Simulation summary

Task: estimate the DFT-r2SCAN result for ScPtGaSi in #38.
Answer: R(450 nm) 52 %, R(550 nm) 53 %, R(633 nm) 55 % and R(650 nm) 55 %